Compound  Space group  Method  Heat of formation [eV atom⁻¹]
Sc4Pd3Zn2  C2/m  DFT-r2SCAN  -0.65
Ta6Ni16Ge7 (tantalum nickel germanide)  Fm-3m, #225  DFT-r2SCAN  -0.37
YScAuIn  F-43m  DFT-r2SCAN  -0.67
Mg-Ti-Au compound MgTiAu4  Cmmm, #65  DFT-r2SCAN  -0.51
Hf-Cu-Zn compound Hf2CuZn3  Fmmm, #69  DFT-r2SCAN  -0.23
TaV2S6 (tantalum vanadium sulfide)  P-1, #2  r2SCAN+rVV10  -1.12
Zr-Ag compound Zr4Ag5  I4/mmm, #139  DFT-r2SCAN  0.01
Sr-Rh-Zn compound Sr2RhZn2  C2/m, #12  DFT-r2SCAN  -0.35